Simulation summary

[PBEsol] Ca4Cu4Sb3As in I4mm: electronic density of states near the Fermi level (within about 0.4 eV) = 0.156 states/eV per atom, Voigt–Reuss–Hill shear modulus = 34.39 GPa, E_VRH = 86.54 GPa, highest Gamma-point phonon wavenumber of the calculated cell = 215.3 cm^-1, CaCuAs–CaCuSb mixing energy (P4/nmm endmembers as reference) = 3.639 meV/atom, VRH Poisson's ratio = 0.258
[LDA] Cd7S5SeTe in R3m: electronic density of states near the Fermi level (within about 0.4 eV) = 0.157 states/eV per atom